Calculated properties

AlSb (aluminum antimonide) (space group F-43m), scandium substitutional on aluminum, in the growth that favours it most, with chemical potentials relative to the elements of -2.27 eV for Sc and -0.48 eV for Al / r2SCAN+rVV10 with HSE06 band edges (remark: the defect may not keep this charge in a larger cell; not checked against measurements) / formation energy E$_f$ of the defect with charge -2 for a Fermi level at the top of the valence band 5.74 eV
amorphous indium-zinc oxide (1:5 In:Zn), O atom (bonded to 4 Zn; 2.76 Å from the defect) at interstitial H (charge -1; as H on metal; nearest metals Zn at 1.6 Å, Zn at 1.7 Å, Zn at 2.4 Å, Zn at 2.5 Å and In at 3.1 Å) / r2SCAN meta-GGA (remark: not checked against measurements; a learned potential made the glass; usually not the lowest form at this charge; without the cell's charged background, about 0.2 eV higher per unit of positive charge; with the core hole its sign may differ) / O 1s binding energy shift in the initial-state approximation, relative to the O mean in the pristine film 0.06 eV / initial-state O 1s core-level binding energy shift relative to the same atom in the defect-free structure -0.10 eV
gaseous AsMe2, name: dimethylarsenic / G0W0@ωB97X-D3(BJ)//ωB97X-D3(BJ) (remark: not checked against measurements) / vertical ionization energy from occupied level 1 (counted from the HOMO, degenerate levels as one) 8.1 eV / vertical ionization energy from occupied level 2 (counted from the HOMO, degenerate levels as one) 9.5 eV / vertical ionization energy from occupied level 3 (counted from the HOMO, degenerate levels as one) 9.9 eV / vertical ionization energy from occupied level 4 (counted from the HOMO, degenerate levels as one) 11.4 eV / vertical ionization energy from occupied level 5 (counted from the HOMO, degenerate levels as one) 14.1 eV / vertical ionization energy from occupied level 6 (counted from the HOMO, degenerate levels as one) 14.8 eV
pristine (-111) facet of m-ZrO$_2$, C atom (bonded to 2 H and 2 C; one of 2 alike) of intact adsorbed BuSH, coverage 0.75 per nm² / r2SCAN+rVV10 (remark: at best metastable, as a reacted form is lower) / bond length d(C-H) 1.10 Å / r(C-C) 1.52 Å / vertical distance above the highest heavy atom of the adsorbate-free surface 2.6 Å
the reaction 5 Mo((CH3)3CN)2(N(CH3)2)2(g) + 3 SiH3CH3(g) → Mo5Si3(s) + 10 CH3C(CH2)CH3(g) + 3 CH3NCH2(g) + 17 HCN(g) + 28 H2(g) / optB88-vdW//rev-vdW-DF2 (remark: this method missed its lab check, putting depositions too far uphill) / electronic contribution to the reaction energy 40.13 eV / reaction free energy at 200 °C with each gas at 1 bar -0.51 eV / reaction free energy at 300 °C with each gas at 1 bar -7.51 eV / reaction free energy at 400 °C with each gas at 1 bar -14.55 eV
dissociation of adsorbed Si$_3$H$_8$ into adsorbed SiH$_3$SiH$_2$ and SiH$_3$ on the Ni/Si-terminated NiSi(111) surface bearing 6.9 Cl atoms per nm², 1.16 nm² cell / rev-vdW-DF2 / r‡(Si–Si), breaking bond 2.75 Å / ν$_{imag}$ of the transition state (magnitude, slab frozen) 91 cm⁻¹ / Q$_{ads}$^TS (Bader, net) 0.11 e / ZPVE correction to the forward barrier height -0.02 eV
IrO$_2$ (iridium oxide) (space group P4$_2$/mnm), S$_\text{i}$ migration, at rest S takes a site of O and pushes that atom out, in the fastest direction, along [001] / RPBE + harmonic transition-state theory on rescaled r2SCAN geometries and vibrations (remark: not checked against measurements; most of the impurity would be trapped at vacancies, so a measured diffusivity would be lower) / common logarithm of the diffusion constant in m² s⁻¹ at 100 °C -24.9 / common logarithm of the diffusion constant in m² s⁻¹ at 400 °C -16.6 / common logarithm of the diffusion constant in m² s⁻¹ at 800 °C -12.7 / diffusion E$_a$ (local Arrhenius slope, 400 °C) 1.39 eV / common logarithm of the diffusion frequency factor D₀ in m²/s at 400 °C -6.2
amorphous Al$_2$O$_3$ surface with 7.2 OH nm⁻², etch step HCl(g) → Cl (held as an anion, near the surface but with no covalent bond to it) + H (on 1 OH), with the surface's O-H formed, and O-H parted (HCl splitting its H-Cl bond, starting over Al and O), 1.11 nm² cell / r2SCAN+rVV10 (remark: not checked against measurements; no saddle was found; one patch of a glass that a learned potential made; the barrier from the intact adsorbed state is unknown; the surface is metastable, as it has a lower form) / barrier height measured from the initial state of the reaction path 0.00 eV
gas-phase oxidative-addition pathway from Pt(CH$_3$)$_2$(CO) + CH$_3$OH to PtH(CH$_3$O)(CH$_3$)$_2$(CO) / transition-state theory with Eckart tunneling on PBE0-D3(BJ)//ωB97X-D3(BJ) (remark: the same calculation in ωB97M-V missed its lab check on rates; may be far slower at low pressure) / log10 of the high-pressure-limit rate constant (cm³ molecule⁻¹ s⁻¹) at 100 °C -29.5 / log10 of the high-pressure-limit rate constant (cm³ molecule⁻¹ s⁻¹) at 200 °C -26.3 / log10 of the high-pressure-limit rate constant (cm³ molecule⁻¹ s⁻¹) at 300 °C -24.2 / log10 of the high-pressure-limit rate constant (cm³ molecule⁻¹ s⁻¹) at 400 °C -22.7
MoTe$_2$ (2H polytype, P63/mmc) containing 5.4×10²⁰ Zr atoms per cm³ on 4.17% of its Mo lattice sites, bulk layered crystal, periodic array of neutral dopants, at the undoped r2SCAN+rVV10 lattice, site symmetry mm2, no spin-orbit coupling / TASK on r2SCAN+rVV10 geometries (remark: not checked against measurements; another form is close in energy, and other methods may prefer it; other states lie between the host-like edges) / calculated ΔE$_g$ on doping (host-like band edges) -0.070 eV
MgO (space group Fm-3m), Os on Mg's site, charge -1, spin 1/2, about D4h symmetry, nucleus: O with 5 Mg at 1.90 to 2.07 Å and 1 Os at 2.43 Å, 2.43 Å from the atom with the most spin, mean of 2 alike / HSE06 hybrid DFT / Fermi contact hyperfine coupling a$_{iso}$ of ¹⁷O -146 MHz / A$_{dip}$(¹⁷O) (A∥ = A$_{iso}$ + 2A_dip) -16.5 MHz / ¹⁷O quadrupole coupling constant -0.33 MHz / nuclear quadrupole coupling asymmetry η 0.00 / spin density integrated over the atom's Voronoi cell 0.119 electrons / l = 0 projected spin population in the atom's PAW sphere 0.016 electrons
reaction Ni(tmeda)Cl* + Al(CH3)2Cl2* → Ni(tmeda)(CH3)Cl* + Al(CH3)Cl2* on Al-terminated NiAl(100), tmeda: tetramethylethylenediamine / r2SCAN+rVV10//rev-vdW-DF2 (remark: the same calculation in rev-vdW-DF2 missed its lab check) / transition-state energy relative to the separately adsorbed reactants 1.73 eV
Ga-doped monoclinic Hf$_{0.25}$Zr$_{0.75}$O$_2$ (P21/c) with Ga on 6.25% of cation sites and charge-compensating vacancies on 1.56% of O sites, stress-free, one quasi-random Zr23Hf7Ga2O63 cell / DFT-LDA (remark: not checked against measurements) / calculated E$_{gap}$ (counting any defect levels) 3.60 eV
HCl-mediated splitting of the Al–O bond in the Al(OH)$_2$(H$_2$O)-OSi(OH)$_3$ cluster model of aluminum silicate in aqueous media, 3 further explicit waters, etchant at 1 mol/L, its parts already together, a path on which the metal first binds the new group / DLPNO-CCSD(T)/CBS//B3LYP-D4 plus ωB97M-V/SMD solvation (remark: this method missed its lab check; includes the metal's uptake of water; the metal may hold too few waters; forms with a further bridge, which can be much lower, were left out) / ΔG$_{RC}$ relative to isolated reactants (T = 25 °C) -46.2 kJ mol⁻¹
CoPtO2 (space group R-3m), averaged over orientations, single crystal with fully diffuse surfaces / r2SCAN + a Boltzmann size-effect model (remark: not checked against measurements; its bulk resistivity comes from a calculation that missed its lab check) / thin-film resistivity at 295 K and 5 nm thickness 17600 μΩ cm / thin-film resistivity at 295 K and 10 nm thickness 10000 μΩ cm / thin-film resistivity at 295 K and 20 nm thickness 6080 μΩ cm / thin-film resistivity at 295 K and 50 nm thickness 3540 μΩ cm
ScAl (space group Pm-3m), Ti migration by the vacancy mechanism, on Al's site, paired with a vacancy of Al / optB86b-vdW on r2SCAN geometries (remark: not checked against measurements) / solute–vacancy binding energy (positive = attractive) -0.07 eV